Compound & Case & Method & Remark & Result \\
\hline
InGaZnO$_{4}$ (amorphous, quench rate = 3 K/ps) & O atom (bonded to 1 In and 2 Ga at 1.88 to 2.10 Å), pristine structure from quench run 5 & DFT-r2SCAN & such values missed their lab check; a learned potential made the glass & quadrupole coupling C_Q of ¹⁷O 5.97 MHz; field-gradient asymmetry η 0.37 \\
amorphous In-Ga-Zn oxide (In:Ga:Zn = 5:1:6) & O atom (bonded to 3 In and 1 Zn; 2.72 Å from the defect) at interstitial H (charge +1; as a hydroxyl; nearest metals Zn at 2.3 Å, Zn at 2.5 Å, In at 2.5 Å, In at 2.7 Å and In at 2.9 Å) & DFT-r2SCAN & such values missed their lab check; a learned potential made the glass; the sign means little, as η is near 1 & quadrupole coupling C_Q of ¹⁷O 1.43 MHz; field-gradient asymmetry η 0.90 \\
amorphous In-Zn-O with In:Zn = 1:3 & O atom (bonded to 1 In and 3 Zn; to 2 In and 3 Zn without the defect; 3.56 Å from the defect) at interstitial H (charge -1; as a hydroxyl; nearest metals In at 2.3 Å, Zn at 2.4 Å, Zn at 2.6 Å, In at 2.7 Å and Zn at 2.7 Å) & HSE06 on r2SCAN geometries & such values missed their lab check; a learned potential made the glass; it may ionize in a larger cell; metals trap two of the electrons, and in HSE06 such forms are almost never as stable as charge +1 & quadrupole coupling C_Q of ¹⁷O 0.90 MHz \\
a-In–Ga–Zn–O with cation ratio In:Ga:Zn = 10:1:1 & O atom (bonded to 3 In; 3.46 Å from the defect) at an O vacancy holding one H (charge +1; as H on metal; the missing O was bonded to 3 In and 1 Zn; nearest metals In at 2.1 Å, In at 2.2 Å, Zn at 2.4 Å, In at 2.8 Å and In at 3.4 Å) & LAK on r2SCAN geometries & such values missed their lab check; a learned potential made the glass; the sign means little, as η is near 1 & quadrupole coupling C_Q of ¹⁷O -2.29 MHz \\
amorphous In-Ga-Zn oxide (In:Ga:Zn = 3:1:1) & O atom (bonded to 3 In and 1 Zn; 3.00 Å from the defect) at interstitial H (charge -1; as H on metal; nearest metals Zn at 1.7 Å, In at 1.9 Å, Zn at 2.5 Å, Ga at 3.0 Å and In at 3.1 Å) & LAK on r2SCAN geometries & such values missed their lab check; a learned potential made the glass; usually not the lowest form at this charge & quadrupole coupling C_Q of ¹⁷O -1.70 MHz \\
amorphous In-Ga-Zn oxide (In:Ga:Zn = 2:1:2) & O atom (bonded to 1 In, 1 Ga and 2 Zn; 2.79 Å from the defect) at an O vacancy holding one H (charge -1; as H on metal; the missing O was bonded to 1 In, 1 Ga and 1 Zn; nearest metals Ga at 1.9 Å, Zn at 1.9 Å, In at 2.2 Å, In at 3.5 Å and Ga at 3.5 Å) & LAK on r2SCAN geometries & such values missed their lab check; a learned potential made the glass; it may ionize in a larger cell; metals trap two of the electrons, and in HSE06 such forms are almost never as stable as charge +1 & quadrupole coupling C_Q of ¹⁷O 3.40 MHz \\
a-In–Ga–Zn–O with cation ratio In:Ga:Zn = 1:1:4 & O atom (bonded to 4 Zn at 1.95 to 1.99 Å), pristine structure from quench run 1 & r2SCAN with semicore states & such values missed their lab check; a learned potential made the glass & quadrupole coupling C_Q of ¹⁷O 2.61 MHz \\
amorphous In-Ga-Zn oxide (In:Ga:Zn = 3:1:2) & O atom (bonded to 2 In and 1 Ga; 1.72 Å from the defect) at interstitial H (charge +1; as a hydroxyl; nearest metals Zn at 2.3 Å, Ga at 2.4 Å, Zn at 2.7 Å, In at 2.8 Å and Ga at 2.9 Å) & HSE06 on r2SCAN geometries & such values missed their lab check; a learned potential made the glass & quadrupole coupling C_Q of ¹⁷O 4.18 MHz \\
a-In–Ga–Zn–O with cation ratio In:Ga:Zn = 2:1:1 & O atom (bonded to 2 In, 1 Ga and 2 Zn; to 2 In, 1 Ga and 1 Zn without the defect; 1.79 Å from the defect) at an O vacancy (charge +2; the missing O was bonded to 1 In, 1 Ga and 2 Zn; nearest metals Zn at 1.9 Å, Ga at 2.0 Å, In at 2.0 Å, Zn at 2.7 Å and Zn at 3.7 Å) & LAK on r2SCAN geometries & such values missed their lab check; a learned potential made the glass; includes a lasting rearrangement of the glass & quadrupole coupling C_Q of ¹⁷O -3.53 MHz \\
amorphous In-Zn-O with In:Zn = 2:1 & O atom (bonded to 2 In and 2 Zn; 3.15 Å from the defect) at an O vacancy (charge 0; the missing O was bonded to 2 In and 2 Zn; nearest metals In at 1.7 Å, Zn at 2.2 Å, In at 2.4 Å, Zn at 2.6 Å and Zn at 3.3 Å) & DFT-r2SCAN & such values missed their lab check; a learned potential made the glass & quadrupole coupling C_Q of ¹⁷O -1.99 MHz; field-gradient asymmetry η 0.71 \\
amorphous In-Ga-Zn oxide (In:Ga:Zn = 1:3:6) & O atom (bonded to 1 Ga and 2 Zn at 1.83 to 1.95 Å), defect-free, quenched sample 3 & LAK on r2SCAN geometries & such values missed their lab check; a learned potential made the glass & quadrupole coupling C_Q of ¹⁷O 4.18 MHz \\
a-In–Ga–Zn–O with cation ratio In:Ga:Zn = 1:2:1 & O atom (bonded to 3 In and 1 Ga; 2.96 Å from the defect) at interstitial H (charge -1; as H on metal; nearest metals In at 1.8 Å, Ga at 2.2 Å, Ga at 2.7 Å, Zn at 3.1 Å and In at 3.1 Å) & DFT-r2SCAN & such values missed their lab check; a learned potential made the glass; usually not the lowest form at this charge; the sign means little, as η is near 1 & quadrupole coupling C_Q of ¹⁷O -3.09 MHz; field-gradient asymmetry η 0.96 \\
amorphous Ga-Zn-O with Ga:Zn = 1:5 & O atom (bonded to 1 Ga and 3 Zn at 1.92 to 2.08 Å), pristine structure from quench run 1 & r2SCAN with semicore states & such values missed their lab check; a learned potential made the glass & quadrupole coupling C_Q of ¹⁷O 2.07 MHz \\
amorphous In-Zn-O with In:Zn = 1:2 & O atom (bonded to 2 In and 2 Zn; 2.60 Å from the defect) at an O vacancy holding two H (charge 0; as two H on metals; the missing O was bonded to 4 In; nearest metals In at 2.3 Å, In at 2.6 Å, In at 2.6 Å, In at 2.8 Å and Zn at 3.0 Å) & LAK on r2SCAN geometries & such values missed their lab check; a learned potential made the glass; the sign means little, as η is near 1 & quadrupole coupling C_Q of ¹⁷O -2.43 MHz \\
a-In–Ga–Zn–O with cation ratio In:Ga:Zn = 1:1:2 & O atom (bonded to 1 In, 1 Ga and 2 Zn at 1.88 to 2.12 Å), pristine structure from quench run 2 & DFT-r2SCAN & such values missed their lab check; a learned potential made the glass & quadrupole coupling C_Q of ¹⁷O -2.53 MHz; field-gradient asymmetry η 0.55 \\
a-In–Ga–Zn–O with cation ratio In:Ga:Zn = 5:1:3 & O atom (bonded to 3 In and 1 Zn at 1.92 to 2.27 Å), pristine structure from quench run 1 & HSE06 on r2SCAN geometries & such values missed their lab check; a learned potential made the glass; the sign means little, as η is near 1 & quadrupole coupling C_Q of ¹⁷O 1.57 MHz \\
amorphous In-Ga-Zn oxide (In:Ga:Zn = 1:3:2) & O atom (bonded to 1 In and 2 Zn at 1.92 to 2.01 Å), defect-free, quenched sample 1 & LAK on r2SCAN geometries & such values missed their lab check; a learned potential made the glass & quadrupole coupling C_Q of ¹⁷O 4.87 MHz \\
amorphous In-Ga-Zn oxide (In:Ga:Zn = 4:2:3) & O atom (of a hydroxyl; neighbours In at 2.08 Å (which has 5 O), In at 2.10 Å (6 O); H at 1.013 Å; 1.01 Å from the defect) at interstitial H (charge -1; as a hydroxyl; nearest metals In at 2.6 Å, In at 2.7 Å, In at 2.8 Å, In at 2.8 Å and Zn at 3.1 Å) & LAK on r2SCAN geometries & such values missed their lab check; a learned potential made the glass; it may ionize in a larger cell; metals trap two of the electrons, and in HSE06 such forms are almost never as stable as charge +1; includes a lasting rearrangement of the glass & quadrupole coupling C_Q of ¹⁷O 5.57 MHz; field-gradient asymmetry η 0.56 \\
amorphous Ga2O3 & O atom (bonded to 3 Ga; 2.51 Å from the defect) at an O vacancy holding one H (charge +1; as H on metal; the missing O was bonded to 3 Ga; nearest metals Ga at 1.7 Å, Ga at 2.0 Å, Ga at 2.0 Å, Ga at 2.9 Å and Ga at 3.1 Å) & DFT-r2SCAN & such values missed their lab check; a learned potential made the glass & quadrupole coupling C_Q of ¹⁷O 6.79 MHz; field-gradient asymmetry η 0.23 \\
amorphous In-Ga-O with In:Ga = 2:1 & O atom (bonded to 3 Ga at 1.86 to 1.95 Å), pristine structure from quench run 1 & DFT-r2SCAN & such values missed their lab check; a learned potential made the glass & quadrupole coupling C_Q of ¹⁷O 5.32 MHz; field-gradient asymmetry η 0.88 \\